According to PBEsol, a monoclinic SrAuSbTe₃(010) slab in P2₁/m, monoclinic (11.0 Å thick film) has an electron affinity of 3.8 eV. At the PBEsol level, a neutral Pd monovacancy (V_Pd) (site 1 of 5) in tetragonal Sc-Nb-Pd compound ScNbPd₁₄ in P4/mmm, tetragonal (32 atoms per supercell) shows a density of states within about 0.4 eV of the Fermi level of 1.038 states/eV per atom.